We ran PBE+D3(BJ) on NbSSe (#156) and found that its cell volume per atom is 20.0 A^3/atom.
We ran PET-OMat-S (machine-learned potential) on ZrTa2WC4 (Cmmm) (+3% biaxial strain in the (010) plane) and found that its cell volume per atom is 11.9 A^3/atom.
We ran GFN1-xTB (tight binding) on Ti2CN (Pmmn) and found that its cell volume per atom is 9.5 A^3/atom.
We ran Tersoff (force field) on Ge$_2$Si (#119) and found that its cell volume per atom is 21.7 A^3/atom.